Calculated properties

1. tellurium (Pm3̄m), initial symmetry R3̄m: rVV10 computed band gap 0.0 eV [lab value: Te (P3121): band gap = 0.33 eV (0 K)]